First-principles data

Crystal	Symmetry	Theory	Calculated band gap [eV]
Ca2N2Pd	Immm	HSEsol	1.73
BK3O3	P6_3/m	DFT (PBE)	1.36
CsRbThBr6	I-4	HSE06 hybrid DFT	5.40
I8PtSn	C2	HSE06 hybrid DFT	0.92
Br4MoO	I4	HSE06 hybrid DFT	1.21
BiLuSe3	P2_1/m	HSE06 hybrid DFT	2.13
Br3LiMn	P6_322	r²SCAN+U+rVV10	3.80
rubidium trichlorostannate (RbSnCl3)	Pnma	HSE06 hybrid DFT	1.98